Compound, Space group, Case, Theory, Remark, Result
Tl2Sn2S3, "C2/c, No. 15", -, r2SCAN+rVV10, -, theoretical band gap 0.82 eV
TiSe3, P21/m, -, r2SCAN+rVV10, -, volume 21.8 Å³/atom
Ti3Zn2N, "P4132, No. 213", -, r2SCAN+rVV10, -, volume 13.1 Å³/atom
Ba8Bi15TaO48, "P312, No. 149", -, HSE06, -, theoretical band gap 2.78 eV
Sc2Ti4O9, "P-3c1, No. 165", (01-12)-oriented surface, r2SCAN, -, work function 2.63 eV
TlNdTe2, R-3m, start: r²SCAN, GW (G0W0@r2SCAN), 4f levels left out, theoretical band gap 1.48 eV
Ag3SF, "R3, No. 146", -, r2SCAN, -, formation energy -0.55 eV/atom
La2Rh6P, "Fm-3m, No. 225", -, r2SCAN, -, bulk modulus 159 GPa
Nb7B4C4, "Immm, No. 71", (001)-oriented surface, r2SCAN, -, adsorption energy of whole H2O in r2SCAN -0.59 eV
Pt5ZnAs, P4/mmm, "(001) surface, slab: large", RPBE, -, adsorption energy of O by RPBE 1.541 eV
Magnéli phase Ti8O15, -, -, r2SCAN, the magnetic order is undecided, magnetic moment 0.04 μB/atom
HfSnO4, Cmmm, "gap: G0W0, wavelength: 589, thickness: 500", r2SCAN, -, theoretical Kane energy of the transition across the least direct gap 0.00 eV
orthorhombic perovskite calcium zirconium sulfide, -, (101)-oriented surface, r2SCAN, -, surface energy 0.67 J/m2
SrAl2SiO3N2, "P212121, No. 19", -, r2SCAN, without LO-TO splitting, highest zone-center phonon 1007 cm-1
Rh2CuSb, "I4/mmm, No. 139", -, r2SCAN+rVV10, -, magnetic moment 0.00 μB/atom
ErNi2B, "P6222, No. 180", -, r2SCAN, 4f moments left out, magnetic moment 0.00 μB/atom